trigonal Zr3SeTe5 (P3m1, no. 156), biaxially strained by +1.6% in the (0001) plane by r2SCAN+D3(BJ) → DOS near EF (about ±0.2 eV) 0.169 states/eV per atom, E_strained − E_unstrained 4.848 meV atom⁻¹, average in-plane stress (tensile positive) 1.516 GPa